Calculated properties

According to binary-encounter-Bethe (BEB) theory on Hartree-Fock orbitals with an ωB97M-V threshold, gaseous Sn(OH)(dmamp) (name: (1-dimethylamino-2-methyl-2-propoxo)(hydroxo)tin) (remark: this method missed its lab check) has a maximum total electron-impact ionization cross section of 24.2 Å².
At the DD-PBE0 on HSE06 geometries level, the Ca–Si complex (Ca_Zr–Si_Zr) in monoclinic ZrO₂ (charge -1, spin 1/2, about C1 symmetry, nucleus: O with 1 Si at 1.69 Å, 1 Zr at 2.16 Å and 1 Ca at 2.61 Å, 2.13 Å from the atom with the most spin) (remark: this charge is never the stable one) shows a Fermi contact hyperfine coupling a_iso of ¹⁷O of -69.3 MHz, a ¹⁷O anisotropic HFCC A_aniso (A∥ = A_iso + 2A_aniso) of -53.1 MHz, a ¹⁷O quadrupolar coupling constant CQ of 5.88 MHz and a Voronoi spin population of the atom of 0.318 electrons.
According to r²SCAN, Bi at the Σ5 (001) twist grain boundary in bcc Mo (one solute atom per 0.99 nm²) (remark: only its sign was checked against measurements) has a solute-induced change in the work of separation per solute atom in the Rice-Wang model, lowest-energy site on either fracture surface (negative = embrittling) of -3.63 eV and a change in work of separation per unit area (solute at its most stable site on either fracture surface) of -0.59 J/m2.
At the harmonic transition-state theory on r²SCAN+rVV10//rev-vdW-DF2 level, the reaction (Cp)* → cyclo[CCHCHCHCH]* + H* on Mo/N-terminated β-Mo2N(001) (remark: the same calculation in rev-vdW-DF2 missed its lab check on barriers) shows a log10 of the forward rate coefficient in s⁻¹ at 200 °C of 7.5, a log10 of the forward rate coefficient in s⁻¹ at 300 °C of 8.5, a log10 of the forward rate coefficient in s⁻¹ at 400 °C of 9.2 and a log10 of the reverse rate constant in s⁻¹ at 300 °C, per site at unit coverages of 5.6.
According to transition-state theory on PBEsol with r²SCAN+rVV10's prefactor, a single copper adatom at a close-packed step of Au(100) (remark: the same calculation in r2SCAN+rVV10 missed its lab check on barriers) has a hop frequency per pathway along the bottom of the step at 25 °C of 450 s⁻¹, a hop frequency per pathway along the bottom of the step at 100 °C of 47000 s⁻¹, a hop frequency per pathway along the bottom of the step at 250 °C of 9.3e+06 s⁻¹ and a hop frequency per pathway along the bottom of the step at 400 °C of 1.7e+08 s⁻¹.
At the LDA level, h-BN-like GaN with 33.3% Lu substitution on the cation sublattice, layers constrained to be planar (clamped to the wurtzite phase's (0001) plane at -3% biaxial strain, one quasi-random Ga32Lu16N48 cell) (remark: not checked against measurements) shows a lattice parameter a of 3.227 Å and a lattice constant c of 5.775 Å.
At the HSE06 on r²SCAN+rVV10 geometries level, polar o-HfO₂ with 6.25% of the cations replaced by Gd and 1.56% of the O sites left vacant as compensation ((001) film at -2% biaxial strain, one quasi-random Hf30Gd2O63 cell, uniform polarization reversal with oxygen crossing the cation planes, through Pbcm) (remark: 4f levels left out) shows a theoretical bandgap energy (at the transition state) of 4.57 eV.
At the LAK ΔSCF on r²SCAN geometries level, an O atom (of a hydroxyl; neighbours Zn at 1.99 Å (which has 4 O), Ga at 2.05 Å (6 O), Zn at 2.08 Å (5 O); H at 0.969 Å; 0.97 Å from the defect) at interstitial H (charge +1; as a hydroxyl; nearest metals Zn at 2.3 Å, Ga at 2.5 Å, Zn at 2.5 Å, In at 2.7 Å and Ga at 2.9 Å) in amorphous multicomponent oxide with In, Ga and Zn cations in a mole ratio of 2:1:2 (remark: a learned potential made the glass; without the cell's charged background, about 0.2 eV higher per unit of positive charge) shows an O 1s core-level binding energy shift relative to the O average in the defect-free film of 1.48 eV.
At the PBEsol on HSE06 geometries level, the F–P complex (F_C–P_C) in 4H-SiC (4H polytype, charge +1, spin 1/2, on the quasi-cubic site of C and the quasi-cubic site of C, about C1 symmetry, nucleus: Si with 2 C at 1.86 to 1.89 Å, 1 P at 2.24 Å and 1 Si at 2.48 Å, 3.19 Å from the atom with the most spin) shows a Voronoi spin population of the atom of 0.080 electrons.
At the harmonic transition-state theory on optB88-vdW//rev-vdW-DF2 level, the reaction Ni(tmeda)Cl2* → NiCl2* + tmeda* on Al/Ni-terminated NiAl(110) precovered with 7.3 CH3 per nm² (1.64 nm² cell, tmeda: tetramethylethylenediamine) (remark: the same calculation in rev-vdW-DF2 missed its lab check on clean surfaces' barriers; any barrier to entering the layer is left out; DFT didn't follow the whole path; may be too fast, as any rise to the separated fragments isn't counted) shows a log10 of the probability of reaction per impinging gas molecule at 300 °C, provided the layer does not block it of -0.5.
At the r²SCAN level, heavily doped CdTe (F-43m) with 6.25% substitution of Te by N ([N] = 9.0×10²⁰ cm⁻³) (periodic array of neutral dopants, at the undoped r2SCAN+rVV10 lattice, no spin-orbit coupling) (remark: not checked against measurements) shows a Fermi level depth below the valence band maximum (undoped host, rigid-band approximation, same hole concentration) of 0.198 eV and a rigid-band density of states at the Fermi level of the undoped host at the same hole concentration of 7.1e+21 per eV per cm³.
According to r²SCAN ΔSCF, a Ga atom (with a share of the trapped electrons; neighbours O at 1.86, 1.92 and 1.99 Å; nearest metal Ga at 2.47 Å; 1.73 Å from the defect) at an O vacancy (charge 0; the missing O was bonded to 3 Ga; nearest metals Ga at 1.5 Å, Ga at 1.7 Å, Ga at 2.5 Å, Ga at 3.3 Å and Ga at 3.5 Å) in amorphous multicomponent oxide with In, Ga and Zn cations in a mole ratio of 1:4:1 (remark: not checked against measurements; a learned potential made the glass) has a Ga 2p core-level binding energy shift relative to the Ga average in the defect-free film of -0.41 eV.
According to r²SCAN+rVV10, an O atom (bonded to H and C) of intact adsorbed acetic acid on bare (100)-oriented copper surface (coverage 0.99 per nm²) has an interatomic distance between bonded O and H atoms of 0.99 Å, an interatomic distance between bonded O and C atoms of 1.32 Å and a height above the topmost non-hydrogen atom of the adsorbate-free surface of 3.0 Å.
At the RPBE on r²SCAN geometries level, vacancy-mediated migration of Ge in Ni₂Al₃ (P3̄m1) (on Al's site, paired with a vacancy of Al) (remark: not checked against measurements; an upper bound; activation energies built on it missed their lab check) shows an Em in the (001) plane of 0.82 eV, an Em (3D), upper bound of 1.12 eV and an energy of the highest solute–vacancy exchange transition state above the lowest-energy solute–vacancy pair of 0.66 eV.
According to r²SCAN+rVV10, the reaction P-O + HCl → P-Cl + H-O of one molecule with one P-O bond in borophosphosilicate glass with three B and two P to 14 Si (modelled as Si28B6P4O75) (at one 1.57 Å bond picked as typical, with the attacked P bonded to 4 O, and the leaving O to 1 P and 1 Si at an angle of 123° to the bond) (remark: the glass is a bond-switching model) has a zero-point energy correction to the pre-reaction complex energy (relative to the free gas and the empty glass) of 0.05 eV, a ZPE correction to the TS energy (relative to the gas-phase molecule and the empty glass) of 0.05 eV and a ZPVE contribution to the reaction energy ΔEr (w.r.t. the gas-phase reactant and guest-free glass) of 0.13 eV.
According to HSE06 (relaxed in HSE06), chlorine incorporated in place of oxygen in a low-density amorphous InGaZnO₄ network (mass density 5.24 g/cm³) (at an O site originally bonded to Zn at 2.02 Å, Zn at 2.04 Å, In at 2.22 Å, In at 2.23 Å) (remark: a learned potential made the glass; not checked against measurements; one site in one model) has a Fermi level, counted upwards from the conduction band minimum, at which the ion takes two electrons and parts into a neutral O vacancy and a distant ion (charge +1) of 0.57 eV.